First-principles data

DFT (PBE) run on ZrSiN2O (P2_1, No. 4) finished: lowest zone-center optical phonon frequency (negative if imaginary) = 119.8 cm-1, average high-frequency dielectric constant = 4.244, direction-averaged n(0) = 2.060
DFT (PBE) run on nickel disilicide (Fm-3m, No. 225) finished: bulk modulus B0 = 143 GPa
PET-OMat-S (machine-learned potential) run on Ge3Hf3N8 (P-6, No. 174), (0001)-plane biaxial strain: +2%, cell clamped out of plane finished: total energy per atom referenced to zero strain = 11.91 meV atom⁻¹, half-trace of the in-plane stress tensor (compression negative) = 6.205 GPa
DFT-LDA run on MgCdTe2 (P3m1, No. 156), under uniaxial strain of +3% in the [11-20] direction, other dimensions fixed finished: mean nearest-neighbour distance = 2.792 Å, minimum first-shell distance around Cd = 2.805 Å, longest Cd–X distance (X = first-shell neighbor) = 2.817 Å